DFT results

Formula & System & Method & Remark & Result \\
\hline
the gas-phase oxidative addition Ir(acac)(CO)2 + H2 → IrH2(acac)(CO)2 & acac: acetylacetonate & transition-state theory with Eckart tunneling on ωB97M-V//ωB97X-D3(BJ) & this method missed its lab check on rates; may be far slower at low pressure & common logarithm of the limiting high-pressure reaction probability per collision at 100 °C -16.3; common logarithm of the limiting high-pressure reaction probability per collision at 200 °C -13.4; common logarithm of the limiting high-pressure reaction probability per collision at 300 °C -11.6; common logarithm of the limiting high-pressure reaction probability per collision at 400 °C -10.3 \\
amorphous TiO$_{2}$ surface with an OH density of 4.1 nm⁻² & reaction [C4H9S]* + MoO2Cl2 → Cl* + [C4H9S]MoO2Cl at a full inhibitor layer of butanethiol (bound by BuSH + OH* → C4H9S* + H2O; 2.7 per nm²), less one molecule per cell,, surface cell area 1.46 nm², p = 10 Pa & transition-state theory on rev-vdW-DF2//r2SCAN+rVV10 & not checked against measurements; no saddle was found; one patch of a glass that a learned potential made; the products lie above the transition state; with estimated vibrations & log10 of the probability of reaction per gas-surface collision at 400 °C 0.0 \\
Mo (110), bare & reaction Mo(C6H6)2 → C12H11Mo* + H* (by C-H scission) at a full inhibitor layer of (dimethylamino)trimethylsilane (bound by SiMe3(NMe2) → SiC5H14N* + ½ H2; 2.0 per nm²), less one molecule per cell,, surface cell area 1.54 nm², p = 10 Pa & transition-state theory on r2SCAN+rVV10 & not checked against measurements; a structure isn't fully relaxed; with estimated vibrations & log10 of the probability of reaction per gas-surface collision at 250 °C 0.0 \\
gas-phase reaction Si(CH3)3(NHSi(CH3)3) + cyclo[NHSiH2NHSiH2] → Si(CH3)3(NHSiH2NHSiH2NHSi(CH3)3) & second reactant: a molecular model of a silazane ring of two Si; surface modeled: silicon nitride & transition-state theory with Eckart tunneling on ωB97M-V//ωB97X-D3(BJ) & not checked against measurements; a structure keeps a stray imaginary mode & common logarithm of the limiting high-pressure reaction probability per collision at 100 °C -19.1; common logarithm of the limiting high-pressure reaction probability per collision at 200 °C -16.8; common logarithm of the limiting high-pressure reaction probability per collision at 300 °C -15.3; common logarithm of the limiting high-pressure reaction probability per collision at 400 °C -14.2 \\
metathesis reaction SiH$_{3}$N(CH$_{3}$)$_{2}$ + AlI$_{3}$ → SiH$_{2}$IN(CH$_{3}$)$_{2}$ + AlHI$_{2}$ in the gas phase & - & transition-state theory with Eckart tunneling on ωB97M-V//ωB97X-D3(BJ) & not checked against measurements; the pair may be trapped as a complex & common logarithm of the limiting high-pressure reaction probability per collision at 100 °C -10.2; common logarithm of the limiting high-pressure reaction probability per collision at 200 °C -9.4; common logarithm of the limiting high-pressure reaction probability per collision at 300 °C -8.8; common logarithm of the limiting high-pressure reaction probability per collision at 400 °C -8.4 \\
amorphous Al2O3 with 7.2 OH per nm² & reaction O-H* + AlMe2(OiPr) → O-AlMe2* + iPrOH (AlMe2(OiPr) = isopropoxodimethylaluminium), 1.11 nm² cell, gas at 10 Pa & transition-state theory on optB88-vdW//r2SCAN+rVV10 & r2SCAN+rVV10 missed its lab check on sticking probabilities; an unconfirmed saddle; one patch of a glass that a learned potential made; the slab has a lower form; with estimated vibrations & log10 of the probability of reaction per gas-surface collision at 250 °C 0.0 \\
gas-phase protolysis CoCp2 + HI → CoCpI + CpH & - & transition-state theory with Eckart tunneling on ωB97M-V//ωB97X-D3(BJ) & this method missed its lab check on rates; needs a change of spin, so may be far slower & log10 of the reaction probability per collision (100 °C, quartet path, high-pressure limit) -11.8; log10 of the reaction probability per collision (200 °C, quartet path, high-pressure limit) -9.9; log10 of the reaction probability per collision (300 °C, quartet path, high-pressure limit) -8.7; log10 of the reaction probability per collision (400 °C, quartet path, high-pressure limit) -7.8 \\
metathesis reaction HfI$_{4}$ + Si$_{2}$H$_{6}$ → HfHI$_{3}$ + SiH$_{3}$SiH$_{2}$I in the gas phase & - & transition-state theory with Eckart tunneling on ωB97M-V//ωB97X-D3(BJ) & not checked against measurements & common logarithm of the limiting high-pressure reaction probability per collision at 100 °C -18.7; common logarithm of the limiting high-pressure reaction probability per collision at 200 °C -15.8; common logarithm of the limiting high-pressure reaction probability per collision at 300 °C -13.9; common logarithm of the limiting high-pressure reaction probability per collision at 400 °C -12.6 \\